Q: What does r2SCAN with semicore states give for an O atom (bonded to 2 In and 1 Zn at 1.93 to 2.13 Å) in amorphous indium-zinc oxide (5:1 In:Zn) (pristine, quenched model 1) (remark: such values missed their lab check; a learned potential made the glass)?
A: The ¹⁷O quadrupolar coupling constant C_Q is 4.91 MHz.

Q: What does HSE06 on r2SCAN geometries give for an O atom (bonded to 1 In and 2 Ga; 3.52 Å from the defect) at an O vacancy holding two H (charge +2; as one H on metal and a hydroxyl; the missing O was bonded to 1 In and 2 Ga; nearest metals Ga at 2.0 Å, In at 2.0 Å, Ga at 2.5 Å, Zn at 3.5 Å and Ga at 3.5 Å) in amorphous indium gallium zinc oxide with an atomic ratio of In:Ga:Zn = 2:3:1 (remark: such values missed their lab check; a learned potential made the glass)?
A: The ¹⁷O quadrupolar coupling constant C_Q is 3.73 MHz.

Q: What does r²SCAN give for an O atom (neighbours In at 2.09 Å (which has 5 O), In at 2.12 Å (5 O), In at 2.20 Å (6 O); H at 2.30 Å; 2.3 Å from the defect) at interstitial H (charge -1; as H on metal; nearest metals Zn at 1.6 Å, In at 1.9 Å, In at 2.4 Å, In at 3.1 Å and In at 3.2 Å) in amorphous indium gallium zinc oxide with an atomic ratio of In:Ga:Zn = 4:2:3 (remark: such values missed their lab check; a learned potential made the glass; usually not the lowest form at this charge; includes a lasting rearrangement of the glass)?
A: The ¹⁷O quadrupolar coupling constant C_Q is 5.27 MHz and the asymmetry parameter of the nuclear quadrupole interaction is 0.41.

Q: What does LAK on r2SCAN geometries give for an O atom (bonded to 1 In, 1 Ga and 1 Zn; 3.29 Å from the defect) at an O vacancy holding two H (charge 0; as two H on metals; the missing O was bonded to 2 In and 1 Ga; nearest metals Ga at 1.8 Å, In at 2.3 Å, In at 2.4 Å, Ga at 3.2 Å and Ga at 3.4 Å) in a-InGaZnO4 (low density, 5.24 g/cc) (remark: such values missed their lab check; a learned potential made the glass)?
A: The ¹⁷O quadrupolar coupling constant C_Q is 4.08 MHz.

Task: estimate the LAK on r2SCAN geometries result for an O atom (bonded to 2 Ga and 2 Zn; 3.12 Å from the defect) at an O vacancy holding one H (charge +1; as H on metal; the missing O was bonded to 1 In and 3 Ga; nearest metals Ga at 1.6 Å, Ga at 2.3 Å, In at 2.4 Å, Ga at 2.5 Å and Ga at 3.1 Å) in amorphous indium gallium zinc oxide with an atomic ratio of In:Ga:Zn = 1:3:2 (remark: such values missed their lab check; a learned potential made the glass).
Answer: ¹⁷O quadrupolar coupling constant C_Q 3.74 MHz

Task: estimate the r²SCAN result for an O atom (bonded to 1 In, 1 Ga and 1 Zn; 2.63 Å from the defect) at an O vacancy (charge 0; the missing O was bonded to 1 In and 2 Ga; nearest metals Ga at 1.6 Å, In at 1.7 Å, Ga at 2.4 Å, Zn at 2.6 Å and In at 3.4 Å) in amorphous indium gallium zinc oxide with an atomic ratio of In:Ga:Zn = 3:1:1 (remark: such values missed their lab check; a learned potential made the glass; the sign means little, as η is near 1).
Answer: ¹⁷O quadrupolar coupling constant C_Q 3.58 MHz and asymmetry parameter of the nuclear quadrupole interaction 0.99

Task: estimate the HSE06 on r2SCAN geometries result for an O atom (bonded to 1 In and 2 Ga at 1.80 to 2.11 Å) in amorphous In-Ga oxide (In:Ga = 1:2) (defect-free, quenched sample 2) (remark: such values missed their lab check; a learned potential made the glass).
Answer: ¹⁷O quadrupolar coupling constant C_Q -4.31 MHz

Task: estimate the r²SCAN result for an O atom (bonded to 3 Ga; 3.45 Å from the defect) at an O vacancy holding one H (charge +1; as H on metal; the missing O was bonded to 3 Ga; nearest metals Ga at 1.9 Å, Ga at 2.2 Å, Ga at 2.3 Å, Ga at 3.3 Å and Ga at 3.7 Å) in amorphous-phase Ga2O3 (remark: such values missed their lab check; a learned potential made the glass).
Answer: ¹⁷O quadrupolar coupling constant C_Q 6.44 MHz and asymmetry parameter of the nuclear quadrupole interaction 0.14

Q: What does r²SCAN give for an O atom (bonded to 3 In and 1 Ga; 2.96 Å from the defect) at an O vacancy holding one H (charge +1; as H on metal; the missing O was bonded to 3 In and 1 Zn; nearest metals Zn at 1.9 Å, In at 2.2 Å, In at 2.3 Å, In at 2.7 Å and Zn at 3.6 Å) in amorphous In-Ga-Zn oxide (In:Ga:Zn = 1:1:2) (remark: such values missed their lab check; a learned potential made the glass; includes a lasting rearrangement of the glass)?
A: The ¹⁷O quadrupolar coupling constant C_Q is 2.00 MHz and the asymmetry parameter of the nuclear quadrupole interaction is 0.73.

Q: What does LAK on r2SCAN geometries give for an O atom (bonded to 2 In and 1 Ga; 3.11 Å from the defect) at interstitial H (charge -1; as a hydroxyl; nearest metals Ga at 2.5 Å, In at 2.6 Å, In at 2.9 Å, Ga at 3.0 Å and In at 3.1 Å) in amorphous In-Ga oxide (In:Ga = 3:1) (remark: such values missed their lab check; a learned potential made the glass; metals trap two of the electrons, and in HSE06 such forms are almost never as stable as charge +1)?
A: The ¹⁷O quadrupolar coupling constant C_Q is 5.61 MHz.

Task: estimate the HSE06 on r2SCAN geometries result for an O atom (bonded to 3 In; to 3 In and 1 Zn without the defect; 2.76 Å from the defect) at an O vacancy holding one H (charge +1; as H on metal; the missing O was bonded to 3 In; nearest metals In at 2.0 Å, In at 2.3 Å, In at 2.4 Å, In at 3.1 Å and In at 3.6 Å) in amorphous In-Ga-Zn oxide (In:Ga:Zn = 10:1:1) (remark: such values missed their lab check; a learned potential made the glass).
Answer: ¹⁷O quadrupolar coupling constant C_Q 3.69 MHz

Q: What does HSE06 on r2SCAN geometries give for an O atom (of a hydroxyl; neighbours Ga at 1.81 Å (which has 4 O), In at 2.09 Å (5 O); H at 1.025 Å; 1.02 Å from the defect) at an O vacancy holding two H (charge +2; as one H on metal and a hydroxyl; the missing O was bonded to 1 Ga and 3 Zn; nearest metals Zn at 1.8 Å, Zn at 1.9 Å, Zn at 2.1 Å, Ga at 2.4 Å and In at 3.4 Å) in amorphous In-Ga-Zn oxide (In:Ga:Zn = 1:2:1) (remark: such values missed their lab check; a learned potential made the glass)?
A: The ¹⁷O quadrupolar coupling constant C_Q is 6.29 MHz and the asymmetry parameter of the nuclear quadrupole interaction is 0.26.